Calculated properties

Q: What does SevenNet-0 (machine-learned potential) give for alpha-quartz SiO2?
A: The energy per atom referenced to the P41212 structure is 7.54 meV per atom.